CdH12TeO9 in R3, at 3 GPa by HSE06 -> calculated E_gap 5.9 eV
YTlSeTe in P-6m2 by BEEF-vdW -> θ_D^el 176.9 K
LaRu₂FeO₆ in R3 by PBEsol -> N(E) within ~0.2 eV of E_F 0.539 states/eV per atom, spin polarization near E_F 68.36 %, maximum local spin moment 3.603 μ_B
Zr2N2O in C2/m by HSE06 -> calculated E_gap 2.9 eV
CsK4LiBi2 in P3m1 by r2SCAN -> mass density 3.352 g cm⁻³, average nearest-neighbor distance 3.398 angstrom, lattice parameter a 6.168 angstrom, c-axis length 10.74 angstrom, average distance from the K site to the atoms in its nearest-neighbour shell 3.838 angstrom
CdScPdNi in F4̄3m by r2SCAN-L -> cell volume per atom 16 Å3/atom
BaNbAs₂ in R3̄m, in the BaNbP₂ lattice by HSE06 -> N(E) within ~0.2 eV of E_F 0.504 states/eV per atom, average v_F 4.555 10⁵ m/s
YAl₂GaN₄ in Cmmm by revTPSS -> heat of formation -0.9 eV per atom
MgCd₂HgS₄ in I4̄2m, uniaxial [100] strain of -0.8% by PBE0-1/3 -> calculated E_g^dir 3.405 eV, median photon energy hν for optical transitions 8.237 eV
TiBr₂Cl in Ama2 by HSE12 -> net spin moment 0.1 Bohr magnetons per atom
Ti₅Ge₃C in P6₃/mcm by MACE-MPA-0 (machine-learned potential) -> Hill-averaged shear modulus G_H 91.01 GPa, Young's modulus (Voigt–Reuss–Hill average) 229.0 GPa, single-crystal elastic constant C11 283.9 GPa, single-crystal elastic constant C12 109.7 GPa, single-crystal elastic constant C13 93.12 GPa, single-crystal elastic constant C33 263.8 GPa
BiCrI₆ in C2 by HSE06 -> average electron effective mass 1.29 m0
Au2CuGa in P4/mmm by r2SCAN -> N(E) within ~0.2 eV of E_F 0.270 states/eV per atom, average v_F 11.41 10⁵ m/s
Zr₃B₂ in P4/mbm by HSE06 -> calculated E_gap 0.0 eV
Sc₄ZrFe₅ in P4/mmm, P = 6 GPa by HSEsol (remark: doubtful) -> net spin moment 0.8 Bohr magnetons per atom
TaPt6Sn in P4/mmm by HSE06 -> bulk elastic modulus 243 GPa